Computed values

| Compound | Space group | System | Method | Remark | Quadrupole coupling eQVzz/h of ¹⁷O [MHz] | Net spin on the atom (in its Voronoi cell) [electrons] |
|---|---|---|---|---|---|---|
| quartz (silica) | P3_221, trigonal | (Cu_{i} + B_{Si}) complex, charge -1, spin 1/2, about C2 symmetry, nucleus: O with 2 Si at 1.59 to 1.65 Å, 3.57 Å from the atom with the most spin, mean of 2 alike | r2SCAN on HSE06 geometries | this charge is never the stable one | -5.23 | 0.012 |
| monoclinic HfO2 | P21/c | interstitial H next to interstitial N, charge +1, spin 1/2, about C1 symmetry, nucleus: O with 1 N at 1.35 Å and 3 Hf at 2.17 to 2.33 Å, 1.35 Å from the atom with the most spin | r2SCAN on HSE06 geometries | this charge is never the stable one | -11.1 | 0.169 |